{"compound": "PbTi3O7", "space_group": "P21/m", "system": "uniaxial strain ε = +1.5% along [010]", "method": "B1WC", "calculated band gap [eV]": 3.25}
{"compound": "C3H3IN2O3", "space_group": "P21/m", "method": "rVV10", "calculated band gap [eV]": 2.59}